As₄Te₃S₃ (Cm, No. 8), +2.4% biaxial strain in the (001) plane; rev-vdW-DF2; cell volume per atom 25.8 Å3/atom
Sc2TaC2 (C2/c); HSE06 hybrid DFT; cell volume per atom 14.5 Å3/atom